First-principles data

Calculations on a neutral Si-on-Al antisite in La3PdAl3Si2 (space group P31m) (27-atom cell, from the pure elements) with HSE06 (remark: doubtful: it includes the strain energy of another functional's geometry) yield a formation energy E_f of 0.32 eV.
Calculations on a Zn_Hf (q = 0) center (13-fold site) in Hf3In2PdPt2Zn (space group Cm) (27-site supercell, all Δμ = 0 relative to the elemental phases) with MACE-MPA-0 (machine-learned potential) (remark: doubtful: a label or description may not fit the structure that was computed) yield a formation energy E_f of 1.33 eV.
With r2SCAN, we obtain for a V_O (q = 0) center (site 1 of 4) in HfO6Pb2Ti (space group Cm) (30-site supercell, all Δμ = 0 relative to the elemental phases) a formation energy E_f of 4.97 eV.
Calculations on a neutral Si interstitial in SnGe10Si (space group Cm) (36-atom cell, from the pure elements) with PBEsol (remark: doubtful) yield a formation energy E_f of 2.46 eV.